Simulation summary

Compound, Space group, System, Functional, Remark, Result
MnCoNi10, C2/m, -, optB86b-vdW, -, density of states within about 0.4 eV of the Fermi energy 1.299 states/eV per atom; electron spin polarization in an energy window around EF -46.97 %; highest spin moment of any atom 3.147 Bohr magnetons
sodium yttrium oxide, "P6_3/mmc, No. 194", -, r2SCAN+rVV10+SOC, -, calculated min. direct gap 4.782 eV
Sc2InBN4, "R3m, No. 160", -, PBEsol, -, volume 10.1 Å^3/atom
Rb5HBr3F, "Cm, No. 8", at the lattice parameters of Cs5HBr3F, r²SCAN, -, calculated band gap 3.24 eV
Ba6ZrSe5S3, Fmm2, -, vdW-DF3-opt1, -, excess enthalpy over a mechanical mixture of Fm-3m Ba6ZrS8 and Fm-3m Ba6ZrSe8 10.05 meV atom⁻¹
In3Ga2P4Sb, Cm, -, HSE06, -, max. Γ phonon freq. (computed cell) 359.9 1/cm; excess enthalpy over a mechanical mixture of Cm In5P4Sb and Cm Ga5P4Sb 2.376 meV atom⁻¹
Li3H3I2ClBr3, Cm, +0.5% biaxial strain in the (001) plane, r²SCAN, -, energy difference ΔE with respect to the unstrained lattice 0.112 meV atom⁻¹; mean in-plane normal stress in the tension-positive convention 0.139 GPa
L21 HfPd2Al, -, -, HSE06, doubtful: it includes the strain energy of another functional's geometry, E_form -0.97 eV/atom